Computed values

crystal & symmetry & case & theory & remark & result & observed \\
\hline
IrRh$_{2}$CoAl$_{4}$ & R$\bar{3}$m & - & SevenNet-0 (machine-learned potential) & - & volume 13.2 Å³/atom & - \\
LiNbO3-type zinc metastannate & R3c & Mg atom occupying a Zn lattice site ($\mathrm{Mg_{Zn}}$), 1 in every 8 substituted & DD-r²SCANH & - & theoretical widest gap near the Fermi level 4.233 eV; theoretical gap between filled and empty levels 4.233 eV & undoped ZnSnO3 (R3c): band gap = 3.4 eV \\
ordered MoS$_{0.5}$Se$_{1.5}$ & - & As atom occupying a Se lattice site ($\mathrm{As_{Se}}$) (site 2 of 3) in a sheet, 1 in every 18 substituted & hybrid DFT (HSE06) & doubtful: the k-mesh, or the interpolation on it, may be too coarse & work function 5.83 eV & - \\
(11$\bar{2}$0)-oriented CsY$_{2}$TlSe$_{4}$ surface & P$\bar{6}$m2 & 10.3 Å thick film & hybrid DFT (HSE06) & - & ionization energy 4.52 eV & - \\
Hg$_{7}$SeTe$_{6}$ & Cm & neutral vacancy on the Hg sublattice ($\mathrm{V_{Hg}}$) (site 3 of 7), 42-atom supercell, elemental reference states & r²SCAN+D4 & doubtful: it includes the strain energy of another functional's geometry & formation energy 1.67 eV & - \\
inverse perovskite rubidium auride oxide & - & neutral interstitial H atom ($\mathrm{H_{i}}$), 40-atom host supercell & DFT (r2SCAN) & doubtful & net spin moment of the cell 0.000 μB; largest spin moment on one atom 0.097 μB & - \\
Pd$_{2}$SnTe$_{3}$Se$_{3}$ & Cm & neutral Pd-on-Se antisite ($\mathrm{Pd_{Se}}$) (next to 3 Pd), 27-atom supercell, elemental reference states & SOGGA & doubtful: it includes the strain energy of another functional's geometry & formation energy 0.34 eV & - \\
C15 TiCo$_{2}$ & - & Y atom occupying a Ti lattice site ($\mathrm{Y_{Ti}}$), 1 in every 8 substituted & hybrid DFT (HSE06) & doubtful: it includes the strain energy of another functional's geometry & substitution energy 0.68 eV & - \\
Mg4FeRh5 & P4/mmm & (101) surface, 6.0 Å film & DFT (r2SCAN) & - & density of states within about 0.2 eV of the Fermi level 0.616 states/eV per atom; spin polarisation near the Fermi level -38.39 %; largest spin moment on one atom 3.496 μB & - \\
Mn$_{2}$PtAg & F222 & - & DFT (PBEsol) & - & bulk modulus 144 GPa & - \\
(010)-oriented KBr$_{2}$ surface & C2/m & 4.9 Å thick film & DFT (PBEsol) & - & mean distance to the nearest neighbour 2.851 Å; distance between the film's outermost nuclei 3.482 Å; shortest distance between two atoms 2.555 Å & - \\
CsCdTlCl6 & P312 & - & hybrid DFT (HSE06) & - & theoretical smallest direct gap 3.780 eV & - \\
rhombohedral lanthanum aluminate & - & P atom occupying an Al lattice site ($\mathrm{P_{Al}}$), 25% P doping & DFT (r2SCAN) & - & lattice constant c 13.79 Å; mean distance from the doped site to its 6 nearest neighbours 2.136 Å; change in volume per atom 10.18 % & - \\
TaCoSi & F-43m & - & hybrid DFT (HSE06) & - & theoretical widest gap near the Fermi level 1.841 eV; theoretical gap between filled and empty levels 1.841 eV & - \\
Mg$_{2}$YSnN & P4/mmm & neutral Sn-on-Y antisite ($\mathrm{Sn_{Y}}$), 30-atom supercell, elemental reference states & DFT (LDA) & doubtful: it includes the strain energy of another functional's geometry & formation energy 4.06 eV & - \\
Pd$_{3}$Ni$_{5}$Ge$_{4}$ & Pm & Zn atom occupying a Pd lattice site ($\mathrm{Zn_{Pd}}$) (site 1 of 3), 1 in every 6 substituted & r²SCAN+SOC & - & density of states within about 0.4 eV of the Fermi level 0.446 states/eV per atom & - \\